Calculated properties

scheelite-type BaWO4 (I41/a, no. 88), shear strain of +1.2% between the [110] and [001] directions / DFT-r2SCAN / lowest Γ-point phonon frequency excluding acoustic modes (imaginary reported as negative): 62.06 1/cm
Cs3Ta2NbO9 (Cmmm) / DFT-r2SCAN / atomic volume: 14 Å³ per atom
Rb2TlInO4 (P2/m, no. 10) / DFT-HSE06 / calculated minimum direct band gap: 2.707 eV
argyrodite Li6PO5Br / DFT-PBEsol / atomic volume: 11 Å³ per atom
Nd2Ir3Pt (R-3m) / DFT-HSE06 / average DOS within approximately ±0.4 eV of the Fermi level: 0.511 states/eV per atom / degree of spin polarisation around E_F: 8.84 % / maximum local spin moment: 3.068 Bohr magnetons
CdGeI4 (P2/m, no. 10) / PET-MAD-S 1.6 (machine-learned potential) (remark: doubtful: it includes the strain energy of another functional's geometry) / mixing energy relative to GeI2 and CdI2 in the R-3m structure: 4.356 meV/atom
Ga3TeSe2 (Cm, no. 8) / HSE06+D3(BJ) / bulk modulus: 35 GPa
Cu2ScAlO4 (R-3m, no. 166), superlattice, 2/2 stacking / DFT-PBEsol / atomic volume: 11 Å³ per atom